DFT results

tetragonal TiNbAu8 (P4/m) was studied in DFT (PBEsol), where its net spin moment equals 0.1 Bohr magnetons per atom. CoGeO2 (Cm) was studied in r²SCAN+rVV10 (remark: not the ground state), where its net spin moment equals 0.0 Bohr magnetons per atom. Within HSEsol, orthorhombic Cu5Co6Ga (Cmmm) (remark: doubtful: it relaxed to a cell whose proportions differ from the given one's by over 8%) is found to have a net spin moment of 1.0 Bohr magnetons per atom. Mn3Pt (Pm-3n) was studied in PBEsol+SOC, where its net spin moment equals 2.5 Bohr magnetons per atom. Within HSEsol, CeBiTe (P4/nmm) (-4.5% biaxial strain in the (100) plane) is found to have a net spin moment of 0.3 Bohr magnetons per atom. trigonal NaBaVF6 (P312) (-1% biaxial strain in the (0001) plane) was studied in sX-LDA, where its net spin moment equals 0.2 Bohr magnetons per atom. cubic SrVF6 (Fm-3m) (on the lattice of SrMoF6) was studied in DFT (PBEsol), where its net spin moment equals 0.1 Bohr magnetons per atom. Within DFT-LDA, orthorhombic NiSbO2 (C222_1) (spins alternating (100) planes) is found to have a net spin moment of 0.0 Bohr magnetons per atom. Within MS2, TiVO4 (Pmc21) (+1.5% biaxial strain in the (001) plane) is found to have a net spin moment of 0.2 Bohr magnetons per atom. tetragonal ZrMnGe (I4/mmm) (+1.5% uniaxial strain along [001]) was studied in DFT-LDA, where its net spin moment equals 0.4 Bohr magnetons per atom. triclinic ReTe2Cl12 (P-1) was studied in rev-vdW-DF2, where its net spin moment equals 0.2 Bohr magnetons per atom. trigonal RbMnBiCl6 (P312) (on the lattice of CsMnBiCl6) was studied in DFT (PBEsol), where its net spin moment equals 0.6 Bohr magnetons per atom. tetragonal NiAgIr6 (P4/mmm) was studied in r²SCAN-L, where its net spin moment equals 0.4 Bohr magnetons per atom. triclinic C12H36Cl12O6S6Tc3 (P-1) (at 3 GPa) was studied in r²SCAN+rVV10+SOC, where its net spin moment equals 0.1 Bohr magnetons per atom. triclinic Fe9Al8In4 (P1) (+2.25% biaxial strain in the (100) plane) was studied in DFT (r2SCAN), where its net spin moment equals 1.0 Bohr magnetons per atom. Within mTASK, trigonal CrCl6 (P-31m) is found to have a net spin moment of 0.0 Bohr magnetons per atom.